First-principles data

| formula | symmetry | system | theory | result |
|---|---|---|---|---|
| PbO | - | sheet, +1% biaxial strain in its plane | LDA | lowest optical phonon at the zone centre (negative if imaginary) 82.60 cm⁻¹ |
| Ga2AlAs3 | P63mc | - | PBE | calculated smallest direct gap 0.781 eV |
| In3PAsN | Pm | - | MACE-MPA-0 (machine-learned potential) | volume 23.3 Å³/atom |
| PTaSi2 | R3m | at 8 GPa | PBEsol | density of states within about 0.2 eV of the Fermi level 0.323 states/eV per atom; mean Fermi velocity 7.070 10⁵ m/s |